Crystal  Symmetry  Case  Method  Result
TiGeSi  C2/c, no. 15  -1.6% biaxial strain parallel to (001)  PBEsol  longest distance from Si to its first shell of neighbours 2.783 Å; strain normal to the (001) plane 0.503 %
Ti2SiGe  Pmmm, no. 47  -1% biaxial strain parallel to (001)  PBEsol  longest distance from Si to its first shell of neighbours 2.890 Å; strain normal to the (001) plane 1.401 %
NiSi  Pmmn, no. 59  under uniaxial strain of -1.5% in the [001] direction  r2SCAN  longest distance from Si to its first shell of neighbours 2.639 Å; mean transverse strain 0.473 %
TiVGe2Si2  F222, no. 22  -  PBEsol  longest distance from Si to its first shell of neighbours 2.765 Å
ZrTi3Si4  Pmm2, no. 25  at 10 gigapascals  PBE  longest distance from Si to its first shell of neighbours 2.858 Å; change in volume -8.440 %
GeSnSi4N8  P1  +2.4% uniaxial strain along [100]  PBEsol  longest distance from Si to its first shell of neighbours 1.831 Å; mean transverse strain -0.498 %
orthorhombic TiNiSi  -  -1.5% biaxial strain parallel to (001)  PBEsol  longest distance from Si to its first shell of neighbours 2.585 Å; strain normal to the (001) plane 1.074 %
ZnSiO3  Ibam, no. 72  under uniaxial strain of +2.4% in the [001] direction  PBE  longest distance from Si to its first shell of neighbours 1.653 Å; mean transverse strain -1.192 %
B27 TiSi  -  -  PBE  longest distance from Si to its first shell of neighbours 2.773 Å
Ge2SiC  Pmm2  at 7.5 GPa  PBEsol  longest distance from Si to its first shell of neighbours 2.298 Å; change in volume -6.077 %
SnSi3C2Ge2  Cmm2, no. 35  at 7.5 gigapascals  r2SCAN  longest distance from Si to its first shell of neighbours 1.889 Å; change in volume -5.827 %
Hf2ZrTiSi4  Pm  +0.8% biaxial strain in the (010) plane  r2SCAN  longest distance from Si to its first shell of neighbours 2.932 Å; strain normal to the (010) plane -0.595 %
ZrPdSi2  Pmn2_1, no. 31  under uniaxial strain of +2% in the [001] direction  PBEsol  longest distance from Si to its first shell of neighbours 2.931 Å; mean transverse strain -0.537 %
VPt2Si3  Pmc2_1, no. 26  +1.2% biaxial strain parallel to (001)  r2SCAN  longest distance from Si to its first shell of neighbours 3.003 Å; strain normal to the (001) plane -0.718 %
Pt3NiSi4  Pm  +1% biaxial strain in the (001) plane  PBE  longest distance from Si to its first shell of neighbours 2.778 Å; strain normal to the (001) plane -0.953 %
RhSi  P2_1/c, no. 14  under uniaxial strain of -2.4% in the [001] direction  PBE  longest distance from Si to its first shell of neighbours 2.832 Å; mean transverse strain 0.493 %
Ge3Si7  Imm2, no. 44  -0.8% biaxial strain parallel to (001)  PBEsol  longest distance from Si to its first shell of neighbours 2.387 Å; strain normal to the (001) plane 0.628 %
Ge5Si3  Cm, no. 8  under uniaxial strain of -1% in the [010] direction  PBE  longest distance from Si to its first shell of neighbours 2.457 Å
Si  C2/m, no. 12  +1.6% biaxial strain parallel to (001)  PBEsol  longest distance from Si to its first shell of neighbours 2.427 Å; strain normal to the (001) plane -1.039 %
HfTi2SiO8  Pm, no. 6  under uniaxial strain of +3% in the [010] direction  r2SCAN  longest distance from Si to its first shell of neighbours 1.937 Å; mean transverse strain -0.909 %
Ti4AlSi3  Pm, no. 6  -2.4% biaxial strain parallel to (010)  r2SCAN  longest distance from Si to its first shell of neighbours 2.729 Å; strain normal to the (010) plane 1.810 %
PdRuSi2  P21/m  -1% biaxial strain in the (001) plane  PBE  longest distance from Si to its first shell of neighbours 3.091 Å; strain normal to the (001) plane 0.820 %
TiNbSi4  F222, no. 22  -1.2% biaxial strain parallel to (010)  PBE  longest distance from Si to its first shell of neighbours 3.251 Å; strain normal to the (010) plane 0.353 %
GaGeSiO6  P2  +0.75% biaxial strain in the (010) plane  LDA  longest distance from Si to its first shell of neighbours 1.615 Å; strain normal to the (010) plane -1.093 %
Pt5NiSi3  Amm2, no. 38  -  PBEsol  longest distance from Si to its first shell of neighbours 2.707 Å
TiVSi4  Amm2, no. 38  under uniaxial strain of -3% in the [001] direction  PBE  longest distance from Si to its first shell of neighbours 2.968 Å; mean transverse strain 0.639 %
Pt7Si4  Imm2, no. 44  at 2 gigapascals  PBEsol  longest distance from Si to its first shell of neighbours 3.089 Å; change in volume -0.872 %
GeSi3  Cm  -0.75% uniaxial strain along [100]  PBEsol  longest distance from Si to its first shell of neighbours 2.407 Å; mean transverse strain 0.159 %
PtPd3Si4  Pm, no. 6  +3.6% biaxial strain parallel to (010)  r2SCAN  longest distance from Si to its first shell of neighbours 2.803 Å; strain normal to the (010) plane -5.014 %
Hf6CoNi3Si6  Cm, no. 8  -0.75% biaxial strain parallel to (001)  PBEsol  longest distance from Si to its first shell of neighbours 2.870 Å; strain normal to the (001) plane 0.530 %
Ge3SiO8  P2/m, no. 10  -1% biaxial strain parallel to (100)  r2SCAN  longest distance from Si to its first shell of neighbours 1.804 Å; strain normal to the (100) plane 1.032 %
W2MoSi6  Fmmm  +0.8% uniaxial strain along [010]  PBE  longest distance from Si to its first shell of neighbours 2.657 Å; mean transverse strain -0.136 %